DFT results

## monoclinic RaZr(PO4)2 (C2/m, no. 12)
r2SCAN shifted to the HSE06 gap results
refractive index at 589 nm (along b): 1.67
refractive index at 589 nm (at 38° from a): 1.68
refractive index at 589 nm (at 41° from c): 1.71

## C9H20Cl2O4Ti (P-1)
r2SCAN+rVV10 shifted to the HSE06 gap results
refractive index at 589 nm (nearly perpendicular to the bc plane): 1.66
refractive index at 589 nm (at 38° from b): 1.68
refractive index at 589 nm (at 20° from c): 1.74

## triclinic BaCa2AgF8 (P-1, no. 2)
r2SCAN shifted to the HSE06 gap results
refractive index at 589 nm (at 49° from b): 1.50
refractive index at 589 nm (at 44° from c): 1.58
refractive index at 589 nm (at 41° from b): 1.65

## NaCaAlF6·H2O (C2/c)
r2SCAN shifted to the HSE06 gap results
refractive index at 589 nm (along b): 1.42
refractive index at 589 nm (at 53° from c): 1.42
refractive index at 589 nm (at 16° from a): 1.43
experiment: refractive index = 1.413 (pachnolite, single crystal, at 589 nm, optically anisotropic)